DFT (r2SCAN) predicts that Co replacing Si at the Σ11 (113)[1-10] STGB in fluorite-structure CoSi$_2$ (most stable site, one antisite atom per 0.94 nm²) has a minimum Co-Si separation at the Co antisite of 2.14 Å, a d$_{min}$(Co-Co) from the antisite atom of 2.32 Å, a Bader charge of the Co antisite of -0.45 e, a Hirshfeld magnetic moment of the Co antisite of 0.79 Bohr magnetons and a Voronoi volume at the Co antisite site of 11.5 Å³.
DFT (r2SCAN) predicts that Co substituting for Si at the coincidence interface of Si-terminated CoSi2(111) with β-Si3N4(0001) (most stable site, one antisite atom per 0.49 nm², matched at 4:1 surface cells, rotated by 0°, Si3N4 strained by -1.2% and -1.2%) (remark: an idealized interface, with no sites tried inside the Si3N4) has a minimum Co-Si separation at the Co antisite of 2.34 Å, a d$_{min}$(Co-Co) from the antisite atom of 2.61 Å, a Bader charge of the Co antisite of -0.21 e, a Hirshfeld magnetic moment of the Co antisite of 0.00 Bohr magnetons and a Voronoi volume at the Co antisite site of 11.0 Å³.